Crystal  Space group  System  Functional  Result
ordered NbSe1.25S0.75  -  2D form  DFT (PBEsol)  density of states within about 0.4 eV of the Fermi level 0.652 states/eV per atom
IrCoNiAl3 intermetallic  P4mm  neutral cobalt vacancy defect, supercell size: 24 atoms  DFT (PBEsol)  density of states within about 0.4 eV of the Fermi level 0.406 states/eV per atom; spin polarisation near the Fermi level 0.15 %; net spin moment of the cell 0.336 μB; largest spin moment on one atom 0.185 μB
LiLaIn6 intermetallic  P4/mmm  -  DFT (PBEsol)  density of states within about 0.4 eV of the Fermi level 0.458 states/eV per atom
ordered Zr0.5Ti0.5Se2  Cmmm  -  DFT (PBEsol)  density of states within about 0.4 eV of the Fermi level 0.262 states/eV per atom
copper sulfide Cu2S  I4_1/amd  sulfur-site chlorine, doped at 1 in 8, biaxially strained by +0.75% in the (001) plane  DFT (PBE)  density of states within about 0.4 eV of the Fermi level 0.137 states/eV per atom
hafnium tantalum aluminum carbide HfTaAlC  P-3m1  aluminum-site zinc, sublattice concentration 1/8  DFT (PBE)  density of states within about 0.4 eV of the Fermi level 0.339 states/eV per atom
hafnium tantalum niobium carbide Hf2Ta2NbC5  Cm  neutral hafnium-on-tantalum antisite defect (site 1 of 2), supercell size: 30 atoms  DFT (r2SCAN)  density of states within about 0.4 eV of the Fermi level 0.251 states/eV per atom
Ta3MoO6  R3  -  r2SCAN+rVV10  density of states within about 0.4 eV of the Fermi level 0.519 states/eV per atom
β-MnO2  P4_2/mnm  manganese-site vanadium, sublattice concentration 1/8  DFT (PBE)  density of states within about 0.4 eV of the Fermi level 0.206 states/eV per atom; spin polarisation near the Fermi level 22.09 %; net spin moment of the cell 3.354 μB; largest spin moment on one atom 2.543 μB
Zr2Ti3N5  I4/mmm  C substituting for N (next to 1 Ti and 5 Zr), 10% C  DFT (r2SCAN)  density of states within about 0.4 eV of the Fermi level 0.392 states/eV per atom
TaSn2S3Se3  -  2D form  DFT (PBE)  density of states within about 0.4 eV of the Fermi level 0.245 states/eV per atom
TiHfCN  R3m  -  DFT (r2SCAN)  density of states within about 0.4 eV of the Fermi level 0.274 states/eV per atom